According to r²SCAN+rVV10, HgAg₂SiTe₂S₂ (space group No. 5) has a density of 6.16 g/cm³, an energy above competing phases of 108 meV/atom and a cohesive energy of 3.13 eV/atom.